{"formula": "FeHf2PdSb2", "sg": "#122", "xc": "DFT (PBEsol)", "remark": "doubtful", "hole mass (harmonic mean over directions) [m_e]": 1.319}